Relaxed structures from a DFT study of Mn on Al's site in Al7BN8 (Cm)

They can include metastable forms and reference structures, such as a clean host or a free molecule. Learned potentials proposed many of the starting structures, and made any amorphous part.

A periodic cell (Al104B15MnN120, charge +3, atomic moments summing to 1 μB), relaxed in r2SCAN with forces of up to 0.21 eV/Å left:
240
Lattice="9.7746 -9.1373 5.2844 -9.7746 -9.1373 -5.2844 4.8652 -9.1373 -10.5552" pbc="T T T"
N -1.73 -16.57 -13.287
Al 0.073 -22.867 -13.142
Al 0.073 -19.792 -13.112
Al -4.769 -16.769 -13.078
Al 0.097 -13.66 -13.121
N -1.882 -19.701 -13.006
N 0.808 -21.326 -12.292
N 0.632 -18.255 -12.285
N -4.207 -15.232 -12.276
N 0.844 -15.191 -12.283
Al -2.386 -15.095 -12.246
B -2.567 -18.696 -12.047
N 2.975 -21.334 -10.686
N -1.935 -18.351 -10.695
N 2.979 -15.224 -10.675
N -1.909 -12.172 -10.674
Al -0.006 -18.296 -10.562
Al -4.893 -15.228 -10.552
Al -0.007 -12.168 -10.556
N 3.201 -24.387 -10.546
Al 0.129 -21.344 -10.529
N 3.126 -18.285 -10.54
N -1.747 -15.249 -10.549
Al 0.136 -15.226 -10.533
N 3.143 -12.166 -10.531
Al 2.508 -22.891 -9.652
N 0.594 -16.792 -9.656
Al 2.488 -16.791 -9.658
N -4.279 -16.737 -9.65
Al -2.409 -16.733 -9.656
Al 2.49 -13.663 -9.655
N 5.654 -25.886 -9.618
N 5.519 -22.815 -9.64
N 0.604 -19.787 -9.646
Al 2.489 -19.776 -9.65
N 5.5 -19.83 -9.644
N 5.495 -16.727 -9.645
N -4.268 -13.734 -9.646
Al -2.386 -13.737 -9.643
N 0.606 -13.673 -9.646
N 5.5 -13.722 -9.639
N 0.612 -10.672 -9.638
Al 2.482 -10.686 -9.648
N 5.503 -10.612 -9.621
Al 4.95 -22.854 -7.856
Al 0.079 -19.821 -7.861
Al 4.957 -19.787 -7.866
Al 9.846 -19.793 -7.853
Al 0.066 -16.75 -7.873
Al 4.953 -16.772 -7.871
Al 9.843 -16.739 -7.857
Al -4.808 -13.689 -7.865
Al 0.069 -13.717 -7.869
Al 4.947 -13.714 -7.866
Al -4.806 -10.668 -7.871
Al 4.915 -10.721 -7.858
Al 0.066 -10.643 -7.866
N 3.051 -22.978 -7.804
N 7.951 -22.638 -7.759
N 7.925 -19.909 -7.801
N 3.039 -19.682 -7.812
N 3.034 -16.887 -7.819
N -1.851 -16.64 -7.823
N 7.926 -16.627 -7.804
N 7.932 -13.855 -7.806
N -1.848 -13.833 -7.809
N 3.032 -13.577 -7.813
N 3.028 -10.789 -7.806
N -6.725 -10.738 -7.785
N -1.854 -10.525 -7.804
N 3.098 -7.514 -7.814
N 0.666 -21.33 -6.997
Al 2.505 -21.323 -6.982
N 5.712 -21.319 -7.018
B 7.344 -21.273 -6.976
N 10.444 -21.292 -6.979
N 0.824 -18.283 -7.032
B 2.454 -18.288 -7.025
N 5.545 -18.277 -7.004
Al 7.384 -18.266 -6.986
N 10.605 -18.265 -7.007
B 7.339 -15.253 -7.007
N -4.064 -15.229 -7.029
B -2.438 -15.229 -7.014
N 0.655 -15.236 -7.017
Al 2.494 -15.236 -7.024
N 5.709 -15.239 -7.027
N 10.437 -15.233 -6.984
Al 7.375 -12.28 -6.951
B -7.316 -12.163 -6.997
N -4.229 -12.174 -6.999
Al -2.388 -12.181 -6.994
N 0.816 -12.181 -7.028
B 2.441 -12.186 -7.016
N 5.541 -12.207 -6.992
N 5.734 -9.217 -6.969
N -4.081 -9.122 -7.032
B -2.423 -9.134 -7.015
N 0.659 -9.134 -7
Al 2.495 -9.145 -6.987
N 2.989 -18.288 -5.425
N 12.778 -18.258 -5.387
N -1.91 -15.233 -5.417
N 7.865 -15.241 -5.403
N 2.98 -12.173 -5.42
N -6.786 -12.14 -5.388
N -1.91 -9.147 -5.41
N 2.988 -6.094 -5.402
N 3.145 -21.319 -5.254
Al 5.021 -21.319 -5.259
Al 0.125 -18.283 -5.281
Al 4.888 -18.281 -5.292
N 8.022 -18.273 -5.26
Al 9.896 -18.268 -5.256
Al -0.017 -15.232 -5.309
N 3.136 -15.228 -5.297
Al 5.015 -15.235 -5.28
Al 9.763 -15.238 -5.276
Al -4.886 -12.184 -5.285
N -1.763 -12.183 -5.264
Al 0.111 -12.176 -5.279
Al 4.875 -12.197 -5.276
Al -4.655 -9.116 -5.259
Al -0.001 -9.144 -5.285
N 3.122 -9.142 -5.258
Al 0.152 -6.085 -5.264
N 8.021 -12.215 -5.239
Al 4.978 -9.158 -5.206
N -6.636 -9.031 -5.206
Al 2.487 -16.737 -4.47
Al 2.477 -13.723 -4.46
N 0.626 -19.815 -4.361
Al 2.505 -19.826 -4.376
N 5.499 -19.769 -4.36
Al 7.38 -19.757 -4.364
Al -2.396 -16.783 -4.386
N 5.494 -16.777 -4.369
Al 7.379 -16.788 -4.373
N 0.616 -16.73 -4.388
N 10.399 -16.725 -4.352
Al 12.271 -16.718 -4.361
N 10.403 -13.752 -4.354
N -4.274 -13.678 -4.367
Al -2.398 -13.681 -4.386
N 0.606 -13.731 -4.391
N 5.495 -13.696 -4.361
Al 7.38 -13.706 -4.355
Al -2.39 -10.7 -4.367
N 0.604 -10.642 -4.364
Al 2.481 -10.633 -4.37
N -4.179 -7.589 -4.371
Al -2.302 -7.579 -4.372
N 0.603 -7.643 -4.362
Al 2.487 -7.647 -4.367
N 0.625 -4.538 -4.358
Al 2.504 -4.53 -4.363
Al 7.373 -10.762 -4.306
N -4.303 -10.675 -4.349
N 5.497 -10.708 -4.345
Al -7.275 -10.629 -4.318
Mn -7.183 -7.563 -4.325
Al 0.05 -16.782 -2.628
Al 9.845 -16.763 -2.578
Al 4.975 -16.721 -2.603
N 3.02 -16.57 -2.587
N 3.014 -13.88 -2.58
Al 0.044 -13.66 -2.628
Al 4.969 -13.727 -2.59
Al 9.859 -13.706 -2.576
Al 0.073 -10.666 -2.585
Al 4.952 -10.658 -2.568
Al -4.654 -7.569 -2.601
Al 0.091 -7.599 -2.574
Al 4.959 -7.627 -2.578
Al 0.098 -4.572 -2.578
N -1.837 -16.874 -2.538
N 7.92 -16.875 -2.522
N -1.85 -13.585 -2.535
N 7.931 -13.591 -2.517
N -1.852 -10.789 -2.526
N 7.933 -10.801 -2.501
N 3.038 -10.555 -2.53
N 3.043 -7.742 -2.529
N -1.833 -7.484 -2.515
N -1.817 -4.681 -2.514
N 3.048 -4.419 -2.513
B 2.353 -15.221 -2.195
N 0.867 -15.225 -1.827
N 0.678 -18.249 -1.712
Al 2.501 -18.223 -1.738
Al -2.368 -15.235 -1.711
N 5.533 -15.227 -1.698
Al 7.396 -15.228 -1.7
N 10.62 -15.24 -1.738
B 12.245 -15.223 -1.711
B -2.426 -12.188 -1.722
N 0.657 -12.192 -1.728
Al 2.49 -12.194 -1.714
N 5.706 -12.198 -1.737
B 7.351 -12.195 -1.708
Al -2.369 -9.139 -1.705
N 0.829 -9.142 -1.742
B 2.457 -9.138 -1.721
N 5.547 -9.143 -1.722
Al 7.387 -9.142 -1.703
B -2.391 -6.066 -1.708
N 0.675 -6.085 -1.718
Al 2.513 -6.086 -1.708
Al -2.358 -3.027 -1.702
N 0.841 -3.026 -1.733
N 7.878 -12.179 -0.118
N 2.993 -9.139 -0.133
Al 0.206 -15.187 -0.036
Al 5.004 -15.219 0.049
N 8.045 -15.214 0.019
Al 0.005 -12.175 -0.008
N 3.158 -12.199 0.004
Al 5.042 -12.176 0.024
Al 9.782 -12.18 0.003
Al 0.142 -9.139 0.017
Al 4.892 -9.133 -0.004
N 8.028 -9.136 0.019
Al 0.015 -6.089 -0.001
N 3.147 -6.084 0.016
Al 5.022 -6.092 0.015
Al 0.148 -3.043 0.019
Al 0.013 -0.022 -0.017
N 3.079 -15.253 0.207
N 5.538 -13.71 0.942
Al 7.428 -13.724 0.927
Al 2.516 -10.681 0.902
N 5.51 -10.628 0.922
Al 7.392 -10.622 0.913
Al 2.511 -7.58 0.905
N 5.505 -7.637 0.918
Al 2.512 -4.603 0.911
Al 2.512 -13.587 1.009
Al 9.863 -10.644 2.696
N 7.953 -10.518 2.76
B 7.361 -9.129 3.548

A periodic cell (Al104B15MnN120, charge +2, atomic moments summing to 1.9 μB), relaxed in r2SCAN with forces of up to 0.18 eV/Å left:
240
Lattice="9.7746 -9.1373 5.2844 -9.7746 -9.1373 -5.2844 4.8652 -9.1373 -10.5552" pbc="T T T"
N -1.723 -16.459 -13.389
Al 0.071 -22.862 -13.137
Al 0.067 -19.784 -13.114
Al -4.762 -16.764 -13.098
Al 0.076 -13.657 -13.132
N -1.889 -19.698 -13.004
N 0.804 -21.318 -12.287
N 0.614 -18.232 -12.299
N -4.216 -15.228 -12.276
N 0.837 -15.187 -12.292
Al -2.396 -15.08 -12.277
B -2.575 -18.699 -12.044
N 2.971 -21.327 -10.676
N -1.939 -18.348 -10.696
N 2.972 -15.222 -10.675
N -1.91 -12.174 -10.68
Al -0.01 -18.285 -10.569
Al -4.894 -15.227 -10.555
N -1.752 -15.247 -10.571
Al -0.01 -12.171 -10.556
N 3.163 -24.38 -10.526
Al 0.125 -21.336 -10.525
N 3.115 -18.275 -10.541
Al 0.131 -15.224 -10.542
N 3.133 -12.173 -10.529
N 0.587 -16.785 -9.652
Al -2.409 -16.727 -9.663
Al -2.386 -13.737 -9.65
N 5.61 -25.901 -9.633
Al 2.496 -22.882 -9.641
N 5.51 -22.813 -9.632
N 0.6 -19.775 -9.645
Al 2.487 -19.767 -9.645
N 5.49 -19.819 -9.638
Al 2.482 -16.784 -9.649
N -4.28 -16.734 -9.648
N 5.488 -16.724 -9.638
N -4.268 -13.733 -9.645
N 0.601 -13.676 -9.641
Al 2.485 -13.667 -9.646
N 5.493 -13.725 -9.632
N 0.61 -10.677 -9.634
Al 2.483 -10.688 -9.643
N 5.49 -10.624 -9.617
Al 4.95 -22.846 -7.854
Al 0.08 -19.813 -7.856
Al 4.95 -19.78 -7.859
Al 9.84 -19.789 -7.85
Al 4.947 -16.767 -7.862
Al 0.065 -16.744 -7.865
Al 9.84 -16.736 -7.851
Al -4.808 -13.69 -7.862
Al 0.069 -13.719 -7.861
Al 4.942 -13.713 -7.857
Al -4.803 -10.671 -7.866
Al 4.911 -10.722 -7.856
Al 0.069 -10.647 -7.858
N 3.047 -22.972 -7.797
N 7.931 -22.62 -7.79
N 7.921 -19.893 -7.799
N 3.033 -19.673 -7.804
N 3.029 -16.879 -7.808
N -1.853 -16.635 -7.824
N 7.921 -16.621 -7.798
N 7.927 -13.851 -7.8
N -1.849 -13.835 -7.81
N 3.028 -13.582 -7.801
N -6.722 -10.762 -7.784
N 3.024 -10.792 -7.797
N -1.849 -10.532 -7.802
N 3.095 -7.513 -7.806
N 0.665 -21.324 -6.993
Al 2.504 -21.318 -6.976
N 5.706 -21.311 -7.016
B 7.343 -21.274 -6.998
N 10.436 -21.294 -6.983
N 0.82 -18.276 -7.021
B 2.45 -18.276 -7.006
N 5.539 -18.272 -6.995
Al 7.379 -18.261 -6.979
N 10.6 -18.263 -7.002
N -4.064 -15.228 -7.023
B -2.437 -15.228 -7.008
N 0.652 -15.233 -7.003
Al 2.492 -15.233 -6.99
N 5.705 -15.237 -7.016
B 7.336 -15.249 -6.998
N 10.432 -15.229 -6.98
B -7.316 -12.17 -6.996
N -4.226 -12.179 -6.994
Al -2.384 -12.184 -6.988
N 0.814 -12.185 -7.015
B 2.439 -12.193 -6.996
N 5.535 -12.206 -6.984
N 5.731 -9.215 -6.968
N -4.066 -9.133 -7.028
B -2.421 -9.14 -7.009
N 0.662 -9.136 -6.994
Al 2.497 -9.144 -6.981
Al 7.369 -12.275 -6.946
N 2.982 -18.275 -5.405
N 12.771 -18.263 -5.381
N -1.907 -15.231 -5.41
N 7.865 -15.238 -5.396
N 2.973 -12.182 -5.399
N -6.788 -12.148 -5.382
N -1.902 -9.148 -5.407
N 2.987 -6.093 -5.397
Al 5.021 -21.316 -5.257
Al 0.132 -18.275 -5.264
Al 4.881 -18.276 -5.282
N 8.022 -18.272 -5.254
Al 9.895 -18.27 -5.25
Al -0.009 -15.231 -5.288
N 3.135 -15.227 -5.265
Al 5.012 -15.233 -5.262
Al 9.764 -15.235 -5.269
Al -4.887 -12.183 -5.28
N -1.758 -12.184 -5.258
Al 0.119 -12.184 -5.26
Al 4.867 -12.198 -5.267
Al -9.76 -9.155 -5.295
Al -4.679 -9.121 -5.264
Al 0.001 -9.144 -5.279
N 3.121 -9.142 -5.251
Al 0.15 -6.084 -5.26
N 3.144 -21.317 -5.25
N 8.018 -12.209 -5.234
Al 4.977 -9.154 -5.206
N -6.633 -9.07 -5.212
N 0.623 -19.818 -4.356
Al 2.503 -19.824 -4.369
N 5.5 -19.77 -4.357
Al 7.382 -19.76 -4.363
Al -2.389 -16.781 -4.372
N 5.498 -16.779 -4.361
Al 7.38 -16.788 -4.364
N 0.617 -16.726 -4.365
Al 2.495 -16.721 -4.394
Al 12.265 -16.723 -4.352
N -4.27 -13.677 -4.361
Al -2.39 -13.678 -4.373
N 0.608 -13.733 -4.366
Al 2.486 -13.738 -4.385
N 5.499 -13.689 -4.355
Al -2.389 -10.698 -4.364
N 0.605 -10.64 -4.355
Al 2.481 -10.634 -4.362
N -4.195 -7.577 -4.405
Al -2.321 -7.578 -4.386
N 0.607 -7.64 -4.359
Al 2.488 -7.646 -4.362
Mn -7.195 -7.532 -4.421
N 0.626 -4.538 -4.356
Al 2.504 -4.529 -4.36
N 10.393 -16.727 -4.345
Al 7.38 -13.702 -4.348
N 10.393 -13.743 -4.348
Al 7.371 -10.756 -4.301
N -4.298 -10.675 -4.347
N 5.495 -10.703 -4.34
Al -7.289 -10.626 -4.323
Al 0.07 -16.763 -2.595
Al 9.846 -16.765 -2.571
Al 4.971 -16.733 -2.591
Al 0.066 -13.683 -2.594
Al 4.964 -13.713 -2.583
Al 9.857 -13.7 -2.57
Al 0.07 -10.667 -2.577
Al 4.952 -10.651 -2.562
Al 0.083 -7.598 -2.575
Al 4.96 -7.623 -2.574
Al -4.686 -7.548 -2.637
Al 0.09 -4.572 -2.578
N -1.834 -16.873 -2.524
N 7.928 -16.878 -2.517
N 3.042 -16.608 -2.533
N 3.039 -13.838 -2.531
N -1.845 -13.58 -2.521
N 7.936 -13.584 -2.512
N -1.856 -10.781 -2.52
N 7.935 -10.793 -2.497
N 3.039 -10.536 -2.523
N 3.043 -7.735 -2.525
N -1.841 -7.479 -2.524
N -1.826 -4.68 -2.519
N 3.048 -4.426 -2.511
N 0.838 -15.226 -1.759
B 2.442 -15.227 -1.825
N 0.676 -18.263 -1.711
Al 2.503 -18.249 -1.729
Al -2.37 -15.231 -1.701
N 5.555 -15.223 -1.723
Al 7.402 -15.227 -1.703
N 10.619 -15.238 -1.734
B 12.245 -15.223 -1.707
B -2.426 -12.184 -1.717
N 0.66 -12.184 -1.717
Al 2.499 -12.179 -1.709
N 5.715 -12.186 -1.731
B 7.35 -12.188 -1.701
Al -2.384 -9.127 -1.71
N 0.825 -9.135 -1.738
B 2.456 -9.133 -1.718
N 5.549 -9.136 -1.716
Al 7.389 -9.136 -1.696
B -2.403 -6.063 -1.714
N 0.669 -6.085 -1.715
Al 2.509 -6.085 -1.703
Al -2.366 -3.03 -1.702
N 0.837 -3.032 -1.73
N 3.002 -15.213 -0.164
N 7.876 -12.179 -0.11
N 2.99 -9.13 -0.127
Al 0.16 -15.193 -0.003
Al 4.959 -15.214 -0.001
N 8.047 -15.212 0.018
Al 0.004 -12.174 -0.001
N 3.152 -12.172 0.012
Al 5.032 -12.169 0.025
Al 9.779 -12.18 0.009
Al 0.133 -9.133 0.018
Al 4.89 -9.129 0.003
N 8.031 -9.132 0.026
Al 0.008 -6.088 0.002
N 3.146 -6.083 0.021
Al 5.022 -6.089 0.022
Al 0.141 -3.046 0.022
N 5.51 -13.721 0.928
Al 7.406 -13.73 0.922
Al 2.513 -13.615 0.945
Al 2.507 -10.673 0.91
N 5.511 -10.625 0.926
Al 7.392 -10.619 0.919
Al 2.505 -7.577 0.911
N 5.507 -7.635 0.925
Al 2.507 -4.601 0.916
Al 9.858 -10.643 2.702
N 7.947 -10.521 2.765
B 7.36 -9.127 3.558

A periodic cell (Al41B6MnN48, charge +2, net moment 2 μB), relaxed in HSE06 with forces of up to 0.14 eV/Å left:
96
Lattice="9.7657 0 0.0055 4.8829 -9.1373 0.0027 -0.0177 0 -10.5579" pbc="T T T"
Al 9.943 -9.117 -10.529
N 7.998 -9.05 -10.483
Al 9.817 -6.092 -10.512
N 12.965 -6.095 -10.539
N 8.013 -3.058 -10.541
Al 9.895 -3.051 -10.527
N 7.901 -6.106 -10.449
Al 7.365 -1.552 -9.651
N 5.613 -7.629 -9.634
N 10.459 -7.59 -9.649
Al 12.318 -7.587 -9.649
Mn 7.456 -7.542 -9.607
Al 2.518 -4.607 -9.642
N 10.398 -4.587 -9.617
N 5.499 -4.531 -9.637
Al 7.368 -4.479 -9.568
Al 2.464 -1.481 -9.605
N 5.462 -1.538 -9.631
N 10.365 -1.494 -9.617
N 8.023 -7.449 -8.004
Al 9.936 -7.577 -7.889
Al 4.952 -4.582 -7.856
Al 9.79 -1.581 -7.853
Al 5.012 -7.633 -7.819
N 12.861 -7.518 -7.807
N 3.047 -4.725 -7.789
Al 9.842 -4.556 -7.845
N 7.918 -4.349 -7.762
N 7.89 -1.647 -7.798
Al 4.956 -1.51 -7.84
N 3.002 -1.425 -7.733
N 10.403 -9.113 -7.006
N 5.555 -6.097 -6.998
N 10.629 -6.078 -7.009
B 12.243 -6.072 -6.978
Al 7.378 -5.978 -7.004
N 10.423 -3.057 -6.973
N 5.694 -3.041 -7.013
B 7.336 -3.021 -6.993
N 0.843 -0.084 -6.977
Al 7.375 0.001 -6.988
Al 2.489 -3.123 -6.948
B 2.319 -0.408 -6.791
N 12.737 -6.102 -5.4
N 7.851 -3.036 -5.398
N 2.948 -0.083 -5.426
Al 4.865 -6.1 -5.287
N 8.017 -6.112 -5.298
Al 9.899 -6.103 -5.266
Al 5.001 -3.053 -5.258
Al 9.749 -3.056 -5.261
Al 4.874 -0.021 -5.29
N 7.987 -0.014 -5.255
N 3.121 -3.069 -5.229
Al 0.081 -0.032 -5.227
Al 7.348 -7.612 -4.454
N 10.349 -7.655 -4.363
Al 12.237 -7.658 -4.373
N 5.48 -7.61 -4.381
Al 2.478 -4.558 -4.353
N 5.488 -4.605 -4.372
Al 7.365 -4.599 -4.425
N 5.473 -1.505 -4.355
Al 7.355 -1.5 -4.356
N 10.362 -4.561 -4.348
Al 2.477 -1.612 -4.302
N 10.367 -1.565 -4.328
Al 4.923 -7.649 -2.609
Al 9.842 -7.595 -2.585
N 7.89 -7.452 -2.582
N 7.893 -4.748 -2.559
Al 9.843 -4.595 -2.573
Al 4.929 -4.534 -2.605
Al 4.958 -1.531 -2.572
Al 9.823 -1.521 -2.558
N 12.784 -7.754 -2.522
N 3.022 -4.434 -2.504
N 3.035 -1.632 -2.472
N 7.906 -1.4 -2.51
B 7.241 -6.098 -2.113
N 5.732 -6.097 -1.818
N 5.543 -9.13 -1.717
Al 7.367 -9.1 -1.708
N 10.584 -9.132 -1.735
N 10.418 -6.096 -1.692
Al 12.271 -6.098 -1.689
N 5.537 -3.052 -1.716
Al 7.369 -3.063 -1.702
N 10.584 -3.052 -1.724
B 2.444 -3.044 -1.697
B 7.346 -0.003 -1.73
N 2.978 -3.018 -0.104
N 7.895 -0.004 -0.128
Al 5.097 -6.061 -0.018
Al 4.878 -3.037 -0.001
Al 0.023 -0.019 -0.01

A periodic cell (Al41B6MnN48, charge +1, net moment 3 μB), relaxed in HSE06 with forces of up to 0.17 eV/Å left:
96
Lattice="9.7657 0 0.0055 4.8829 -9.1373 0.0027 -0.0177 0 -10.5579" pbc="T T T"
Al 4.863 -3.051 -10.553
Al 5.033 -6.078 -10.544
N 12.924 -6.103 -10.529
Al 9.888 -3.054 -10.532
N 8.011 -3.042 -10.532
Mn 7.456 -7.565 -9.673
N 10.413 -7.597 -9.676
N 5.573 -7.637 -9.618
Al 12.286 -7.596 -9.65
Al 2.49 -4.618 -9.643
N 10.363 -4.607 -9.629
N 5.499 -4.544 -9.629
Al 7.373 -4.516 -9.626
Al 7.361 -1.552 -9.645
Al 2.469 -1.494 -9.638
N 5.466 -1.548 -9.626
N 10.365 -1.504 -9.618
N 8.031 -7.259 -8.041
Al 9.888 -7.546 -7.905
Al 4.953 -4.575 -7.854
Al 9.79 -1.572 -7.857
Al 5.016 -7.614 -7.82
N 12.846 -7.499 -7.8
N 3.043 -4.719 -7.798
Al 9.823 -4.56 -7.85
N 7.905 -4.325 -7.783
N 7.888 -1.623 -7.791
Al 4.948 -1.499 -7.843
N 2.994 -1.416 -7.736
N 10.384 -9.09 -7.019
Al 12.243 -9.116 -6.981
N 5.543 -6.08 -6.976
N 10.632 -6.072 -7.01
B 12.242 -6.081 -6.984
Al 7.37 -5.932 -6.972
Al 2.482 -3.123 -6.957
N 10.415 -3.057 -6.982
N 5.689 -3.029 -7.009
B 7.329 -3.01 -7.004
N 0.842 -0.076 -6.972
B 2.311 -0.411 -6.782
N 12.744 -6.103 -5.394
N 7.847 -3.04 -5.397
N 2.945 -0.076 -5.424
Al 4.871 -6.095 -5.266
N 8.018 -6.094 -5.263
Al 9.9 -6.099 -5.263
Al 5.009 -3.058 -5.251
Al 9.744 -3.059 -5.266
Al 4.871 -0.013 -5.296
N 7.991 -0.008 -5.256
N 3.127 -3.076 -5.244
Al 0.088 -0.02 -5.218
N 10.356 -7.656 -4.366
Al 12.245 -7.655 -4.362
N 5.489 -7.604 -4.362
Al 7.361 -7.59 -4.394
N 5.496 -4.602 -4.35
Al 7.377 -4.602 -4.36
N 10.375 -4.554 -4.353
N 5.479 -1.501 -4.363
Al 7.362 -1.498 -4.359
Al 2.49 -4.561 -4.35
Al 2.479 -1.621 -4.316
N 10.368 -1.567 -4.337
Al 4.957 -7.635 -2.58
Al 9.841 -7.613 -2.583
Al 4.957 -4.559 -2.575
Al 9.845 -4.589 -2.576
Al 4.963 -1.544 -2.578
Al 9.831 -1.526 -2.56
N 12.804 -7.759 -2.519
N 7.918 -7.497 -2.547
N 7.923 -4.708 -2.52
N 3.039 -4.447 -2.506
N 3.041 -1.677 -2.506
N 7.917 -1.396 -2.515
B 7.339 -6.097 -1.773
N 5.718 -6.101 -1.748
N 10.441 -6.101 -1.725
Al 12.283 -6.107 -1.696
B 2.457 -3.061 -1.709
N 5.548 -3.051 -1.708
Al 7.386 -3.052 -1.698
N 10.598 -3.057 -1.725
N 0.668 -0.008 -1.72
Al 2.504 -0.011 -1.726
N 5.724 -0.009 -1.746
B 7.352 -0.007 -1.731
N 7.872 -6.065 -0.197
N 2.98 -3.054 -0.105
N 7.894 -0.006 -0.122
Al 9.804 -6.096 -0.012
Al 0.028 -0.016 -0.005
N 3.153 -0.029 -0.01
Al 5.044 -0.009 0.002

A periodic cell (Al41B6MnN48, net moment 4 μB), relaxed in HSE06:
96
Lattice="9.7657 0 0.0055 4.8829 -9.1373 0.0027 -0.0177 0 -10.5579" pbc="T T T"
Al 4.887 -9.123 -10.549
Al 5.006 -6.07 -10.548
N 12.888 -6.094 -10.532
N 8.018 -3.04 -10.539
Al 9.896 -3.038 -10.533
Al 5.022 -0.013 -10.545
Al 7.358 -4.526 -9.659
N 5.489 -7.596 -9.611
Mn 7.424 -7.579 -9.603
N 10.335 -7.581 -9.628
Al 12.241 -7.575 -9.636
Al 2.483 -4.603 -9.649
N 10.363 -4.597 -9.64
N 5.48 -4.533 -9.636
N 5.505 -1.551 -9.63
Al 7.382 -1.555 -9.643
Al 2.496 -1.483 -9.642
N 10.375 -1.486 -9.628
Al 4.949 -4.587 -7.856
Al 9.831 -4.57 -7.859
Al 4.953 -1.523 -7.856
Al 4.95 -7.609 -7.831
Al 9.836 -7.648 -7.833
N 12.793 -7.496 -7.792
N 3.027 -4.717 -7.799
N 7.913 -4.464 -7.809
N 7.919 -1.667 -7.795
Al 9.84 -1.543 -7.849
N 3.036 -1.413 -7.79
N 7.899 -7.818 -7.701
N 5.534 -6.093 -6.984
Al 7.369 -6.107 -6.971
N 10.583 -6.103 -7.013
B 12.215 -6.098 -6.995
Al 2.497 -3.06 -6.983
N 5.709 -3.054 -7.015
B 7.333 -3.05 -6.999
N 10.422 -3.06 -6.994
N 0.817 -0.015 -7.003
B 2.455 -0.02 -6.967
N 5.545 -0.018 -6.985
Al 7.384 -0.015 -6.976
N 12.738 -6.1 -5.403
N 7.858 -3.052 -5.414
N 2.974 -0.026 -5.379
Al 4.871 -6.096 -5.271
N 8.018 -6.098 -5.255
Al 9.896 -6.098 -5.253
N 3.134 -3.056 -5.258
Al 5.012 -3.051 -5.259
Al 9.758 -3.053 -5.279
Al 0.129 -0.01 -5.251
Al 4.874 -0.014 -5.27
N 8.018 -0.008 -5.251
Al 12.26 -7.655 -4.364
N 5.495 -7.594 -4.357
Al 7.378 -7.591 -4.366
N 10.378 -7.648 -4.357
N 5.492 -4.597 -4.36
Al 7.374 -4.602 -4.378
Al 2.495 -4.543 -4.369
N 10.381 -4.548 -4.36
Al 2.491 -1.574 -4.358
N 5.5 -1.507 -4.353
Al 7.381 -1.497 -4.363
N 10.373 -1.56 -4.348
Al 4.964 -7.624 -2.578
Al 9.842 -7.605 -2.579
Al 9.843 -4.575 -2.584
Al 4.956 -4.55 -2.583
Al 4.959 -1.534 -2.575
Al 9.848 -1.508 -2.567
N 12.81 -7.747 -2.516
N 7.924 -7.479 -2.531
N 7.923 -4.68 -2.546
N 3.04 -4.44 -2.522
N 3.038 -1.665 -2.522
N 7.93 -1.385 -2.514
N 5.707 -6.082 -1.751
B 7.344 -6.068 -1.751
N 5.557 -9.13 -1.708
Al 7.4 -9.133 -1.702
N 10.613 -9.134 -1.738
B 12.235 -9.132 -1.725
N 10.436 -6.09 -1.725
Al 12.276 -6.092 -1.704
B 2.461 -3.043 -1.72
N 5.55 -3.043 -1.712
Al 7.391 -3.039 -1.706
N 10.6 -3.045 -1.732
N 7.85 -6.043 -0.222
N 12.76 -9.126 -0.111
N 2.981 -3.053 -0.124
Al 9.766 -6.082 -0.021
Al 4.881 -3.036 0.001
N 3.194 -0.051 -0.012
